DFT results

At the DFT-PBEsol level, Hf2ZrNi4Si4 (Immm) (-1% uniaxial strain along [001]) shows a density of states within about 0.4 eV of the Fermi energy of 0.369 states/eV per atom, an E_strain of 1.364 meV per atom and a uniaxial tensile stress (negative in compression) of -3.381 GPa.